TaHfSe<sub>2</sub>Te<sub>2</sub>, two-dimensional (2D) nanosheet; DFT-PBEsol; lattice constant a: 3.652 Å; lattice constant b: 6.327 Å; mean distance to the nearest neighbour: 2.668 Å; height between the outermost atoms: 3.443 Å